Compound	System	Theory	Remark	Result
clean (110) surface of RuAl	Si atom (bonded to 3 H and N) of intact adsorbed SiH3(NiPr2), 1.00 nm⁻² coverage	r2SCAN ΔSCF on r2SCAN+rVV10 geometries	not checked against measurements; at best metastable, as a reacted form is lower; the hole is probably overscreened in this small cell; a charge-transfer final state, so the main line may lie higher	Si 2p3/2 binding energy shift relative to Si bonded to 3 H and N in gas-phase SiH3(NiPr2), with the work function of the adsorbate-free surface added -0.53 eV; final-state (screening) part of the Si 2p3/2 shift (relative to Si bonded to 3 H and N in gaseous SiH3(NiPr2), after adding the adsorbate-free surface's work function) -1.56 eV
gas-phase conversion of SnCl4 to Sn(CH3O)Cl3 via protonolysis by CH3OH with release of HCl	-	PW6B95-D3(BJ)//ωB97X-D3(BJ)	the same calculation in ωB97M-V missed its lab check on activation energies; the saddle lies below the separated products	enthalpy barrier at 298 K with respect to the free reactants on the singlet potential energy surface 50.5 kJ mol⁻¹
isolated neutral He–La diatomic system	lowest-energy electronic state found	scalar-relativistic r2SCAN	-	energy spacing of the two most stable electronic configurations identified at an interatomic distance of 0.1 Å 0.18 eV; energy spacing of the two most stable electronic configurations identified at an interatomic distance of 0.125 Å 0.31 eV; energy spacing of the two most stable electronic configurations identified at an interatomic distance of 0.15 Å 0.16 eV; energy spacing of the two most stable electronic configurations identified at an interatomic distance of 0.2 Å 0.87 eV; energy spacing of the two most stable electronic configurations identified at an interatomic distance of 0.3 Å 0.68 eV; energy spacing of the two most stable electronic configurations identified at an interatomic distance of 0.35 Å 0.02 eV
the gas-phase ion-pair formation e⁻ + SiH2(OMe2) → SiH2⁻ + Me2O⁺ + e⁻	-	ωB97M-V//ωB97X-D3(BJ)	not checked against measurements	thermodynamic threshold (T = 0 K) 9.59 eV
thermal-mode ALD Rh on Rh(111) (precursor: Rh(CH2CHCH2)(CO)2, co-reactant: H2O)	doses: 10 Pa for 2 s then 100 Pa for 10 s, with 5 s purges	a mean-field microkinetic model on rev-vdW-DF2 (worse than guessing on published processes)	this model missed its lab check; the model has no sink for the precursor's carbon, so any that stays limits growth; no growth of Rh, with solid C favoured; that may be false, as this functional puts deposition too far uphill	net Rh growth per cycle at 100 °C 0.00 atoms/nm²; net Rh growth per cycle at 200 °C 0.039 atoms/nm²
clean (111) surface of iridium	surface Ir atom (bonded to 9 Ir, and to Mo of the adsorbate; 0.1 Å above the adsorbate-free surface's top heavy atom; one of 2 alike) beside the adsorbed product of the step MoO2Cl* → MoO2* + Cl* (earlier: MoO2Cl2 dissociates at its bond to Cl), 0.98 nm⁻² coverage	r2SCAN ΔSCF on r2SCAN+rVV10 geometries	its lab check passed, but had no case like this; the product may have lower forms	EB(Ir 4f7/2) (EF = 0, calibrated to one experimental line) 60.53 eV; Ir 4f7/2 core-level shift with respect to the substrate line -0.28 eV; initial-state term of ΔEB(Ir 4f7/2) relative to the substrate line -0.42 eV; ΔBE_final(Ir 4f7/2) vs. substrate peak 0.14 eV
SiOCH model surface of methylated a-SiO2 (2.8 Si-CH3/nm², 1.4 OH/nm²)	reaction O-H* + Mo(MeCp)(CO)2(NO) → O-Mo(CO)2(NO)* + MeCpH (Mo(MeCp)(CO)2(NO) = dicarbonyl(methylcyclopentadienyl)(nitrosyl)molybdenum), 10 Pa gas pressure, 1.45 nm² cell	transition-state theory on ωB97M-V//r2SCAN+rVV10	not checked against measurements; one patch of a glass that a learned potential made; the slab may have a lower form	Arrhenius activation energy of the gaseous product's desorption step, 250 °C 1.09 eV; 250 °C desorption rate constant of the gaseous product, as log10(k/s⁻¹) 8.0
the reaction AlHF2* → AlHF* + F* on Al/Co-terminated CoAl(110)	-	optB88-vdW//rev-vdW-DF2	the same calculation in rev-vdW-DF2 missed its lab check	activation barrier relative to the adsorbed reactant 0.73 eV; Ea,app (from the gas-phase reactant) -1.87 eV
perovskite SrTiO3 with 4 Ba for Sr in 8 formula units	one quasi-random cell, (110) film at +2% biaxial strain, space group Cc, pseudocubic axes a ≤ b	GGA-PBEsol	not checked against measurements; for one orientation of the dopants	unit-cell edge length a 3.960 angstrom; length of lattice vector b 3.960 angstrom; cell length c 4.020 angstrom; unit-cell volume per formula unit (V/Z) 62.99 Å³; average bond angle at the anions bridging octahedra 171.4 °; maximum lattice angle deviation from 90° 1.8 °
gas-phase dissociative electron attachment e⁻ + TiMeCl3 → TiCl3⁻ + CH3	-	ωB97M-V//ωB97X-D3(BJ)	not checked against measurements; unsure, as CCSD(T) disagrees	thermodynamic threshold (T = 0 K) -0.07 eV
isolated neutral Al–Se diatomic system	ΔE = E_pair − ΣE_atom, lowest electronic state identified	scalar-relativistic ωB97M-V	not checked against measurements	interaction potential at an internuclear distance of 0.2 Å 8427.9 eV; interaction potential at an internuclear distance of 0.25 Å 5280.2 eV; interaction potential at an internuclear distance of 0.3 Å 3447.8 eV; interaction potential at an internuclear distance of 0.35 Å 2333.9 eV; interaction potential at an internuclear distance of 0.4 Å 1642.4 eV; interaction potential at an internuclear distance of 0.45 Å 1198.8 eV
an O vacancy in a stack of amorphous HfO2 between Ti3AlC(001) electrodes	3.8 Å from the electrode's outer plane at interface 1, in the amorphous HfO2, at a site bonded to 4 Hf, 7.2×10¹³ per cm²	LAK	one site in one model	ΔN_Bader of the electrode due to the defect (positive for electrons gained) 0.01
V_O near the a-Al2O3/a-InGaZn4O7 interface	at a depth of 1.9 Å in amorphous Al2O3 from interface 1	TASK	one site in one model; shallow levels aren't counted; a lower structure may be missing	only stable charge state within the gap of amorphous InGaZn4O7 2 e
a free-standing (010) film of 6 cation layers cut from polar orthorhombic (Pca21) HfO2	polar axis c, bare	r2SCAN+rVV10	the same calculation in HSE06 missed its lab check; the k-mesh can miss a band edge	ionization energy (IE) from the bulk VBM to the mean vacuum level of the two faces 7.85 eV
SiH3SiH2 adsorbed on Si-terminated C54-TiSi2(111) precovered with 8.8 Br per nm²	1.36 nm² cell	optB88-vdW//rev-vdW-DF2	the same calculation in rev-vdW-DF2 missed its lab check on clean surfaces; the surface itself rearranges; the layer rearranges into a higher form than its reference, and a lower one may exist; an adsorbed state may be short-lived; the layer has a lower arrangement that the search missed; the search may have missed a lower arrangement of the layer; may include a further rebuilding of the surface; the layer is metastable	E_f (vs. SiH4(g), H2(g)) 0.42 eV; ΔΔE_ads vs. clean surface (positive = weaker binding) 0.90 eV
wurtzite GaN co-doped with Be (25% of cation sites) and Hf (25% of cation sites)	single-domain, fully relaxed Ga24Be12Hf12N48 supercell, one special quasi-random structure	r2SCAN+rVV10	not checked against measurements	piezoelectric tensor element e33 1.78 C m⁻²; piezoelectric tensor element e31 -0.33 C m⁻²; piezoelectric tensor element e15 -0.09 C m⁻²; piezoelectric stress constant e31,f of a clamped thin film -1.15 C m⁻²